{"compound": "Ru2Al3", "space_group": "I4/mmm", "system": "W impurity, chemical potentials bounded by the elemental phases or spontaneous vacancy formation, competing compounds not considered", "method": "PBEsol on r2SCAN geometries", "remark": "the same calculation in r2SCAN missed its lab check; this route is in doubt", "equilibrium activation energy of diffusion by Ru vacancies, from its most stable site (Ru-rich) [eV]": 8.03, "equilibrium activation energy of diffusion by Ru vacancies, from its most stable site (Al-rich) [eV]": 3.81}